{"compound": "bare (0001) face of ruthenium", "system": "reaction Ru(tmm)(CO)3 → C7H5O3Ru* + H* (by C-H scission; Ru(tmm)(CO)3 = tricarbonyl(trimethylenemethane)ruthenium) at a full inhibitor layer of trimethoxy(propyl)silane (bound by Si(nPr)(OMe)3 → SiC6H15O3* + ½ H2; 1.9 per nm²), 1.57 nm² surface unit cell", "method": "r²SCAN+rVV10", "remark": "an unconfirmed saddle; the inhibitors move aside, over an unknown barrier", "reacting C-H distance at the transition state [angstrom]": 1.68, "reacting H-Ru distance at the transition state [angstrom]": 1.63, "reacting C-Ru distance at the transition state [angstrom]": 2.10}